Simulation summary

Within DFT-r2SCAN, BaScPd₂Ga₂ (P3̄m1, trigonal) (lattice parameters set to BaYPd₂Ga₂ values) (remark: doubtful) is found to have an intraband plasma energy for polarisation parallel to the c axis of 1.659 eV.

MgCd2Zn3S6 (Pmm2) was studied in PET-OMAD-S+D3(BJ) (machine-learned potential), where its bulk modulus B0 equals 72 GPa.

Within DFT-PBEsol, Lu₂BiSbO₆ (R3, rhombohedral) (biaxial ε∥ = +1%, (0001) plane) is found to have a lowest Γ-point phonon frequency excluding acoustic modes (imaginary reported as negative) of 64.48 cm-1, an average high-frequency dielectric constant of 4.942, a directionally averaged long-wavelength refractive index of 2.223 and a double refraction (ne − no) of -0.059.

Sc₂SeP (R3̄m, rhombohedral) was studied in MACE-MPA-0 (machine-learned potential), where its G_VRH equals 58.62 GPa, its Hill-averaged Young's modulus equals 141.2 GPa, its c11 equals 160.4 GPa, its c12 equals 35.95 GPa, its c13 equals 46.58 GPa and its c33 equals 138.1 GPa.